[WC] Ta2NbP3 (space group Ima2) (remark: doubtful): density of states within about 0.4 eV of the Fermi level = 0.371 states/eV per atom